Computed values

| formula | space group | case | theory | remark | result |
|---|---|---|---|---|---|
| Ba₃HfO₉Pb₂ | No. 123 | - | GGA-PBEsol | - | mean density of states in a window of roughly ±0.4 eV centred on E_F 0.320 states/eV per atom |
| Mo4SeTe7 | Pm | +0.5% uniaxial strain along [100] | optB88-vdW | - | mean density of states in a window of roughly ±0.4 eV centred on E_F 0.376 states/eV per atom |
| NbSe₈Ti₃ | No. 221 | 4.5 GPa | RPBE | doubtful | mean density of states in a window of roughly ±0.4 eV centred on E_F 0.990 states/eV per atom; spin polarisation in the vicinity of the Fermi level 36.60 % |
| B₇InP₈ | No. 25 | - | LDA | - | mean density of states in a window of roughly ±0.4 eV centred on E_F 0.092 states/eV per atom |
| WSnS2Te2 | Imm2 | +1% biaxial strain in the (100) plane | GGA-PBE | - | mean density of states in a window of roughly ±0.4 eV centred on E_F 0.436 states/eV per atom |
| AlC₂W₃ | No. 194 | - | LDA | - | mean density of states in a window of roughly ±0.4 eV centred on E_F 0.661 states/eV per atom |
| MoN₂Nb | No. 8 | (001) in-plane biaxial strain of -1% | GGA-PBEsol | - | mean density of states in a window of roughly ±0.4 eV centred on E_F 0.374 states/eV per atom; energy relative to the unstrained structure 5.123 meV atom⁻¹; average of the two in-plane principal stresses (tension taken as positive) -7.770 GPa |
| ordered TiSi₀.₅Ge₁.₅ | No. 21 | - | GGA-PBEsol | doubtful: the average over energy may be far from the value at the Fermi level itself, and can even change the other way | mean density of states in a window of roughly ±0.4 eV centred on E_F 0.358 states/eV per atom |
| vanadium monoxide | No. 119 | - | LDA | - | mean density of states in a window of roughly ±0.4 eV centred on E_F 0.852 states/eV per atom |
| molybdenum antimonide | No. 229 | 4 GPa | WC | doubtful | mean density of states in a window of roughly ±0.4 eV centred on E_F 0.713 states/eV per atom |
| Mo2Ti2S7Se | P3m1 | - | GGA-PBE | - | mean density of states in a window of roughly ±0.4 eV centred on E_F 0.259 states/eV per atom |
| Nb₂NiSi₈Ti₅ | No. 6 | (001) in-plane biaxial strain of +1% | optB86b-vdW | - | mean density of states in a window of roughly ±0.4 eV centred on E_F 0.492 states/eV per atom |
| C₂SiW | No. 6 | uniaxial [010] strain of +0.5% | PW91 | - | mean density of states in a window of roughly ±0.4 eV centred on E_F 0.358 states/eV per atom |
| ordered Nb₀.₅Ta₀.₅WSe₄ | No. 156 | - | GGA-PBE | - | mean density of states in a window of roughly ±0.4 eV centred on E_F 0.364 states/eV per atom |
| tellurium | No. 221 | - | RPBE+D3 | - | mean density of states in a window of roughly ±0.4 eV centred on E_F 0.581 states/eV per atom; structural energy difference relative to the P3121 form 42.90 meV atom⁻¹ |
| FeO₂S₂Ta | No. 10 | - | GGA-PBEsol | - | mean density of states in a window of roughly ±0.4 eV centred on E_F 0.550 states/eV per atom; maximum site-projected spin moment 2.510 μ_B |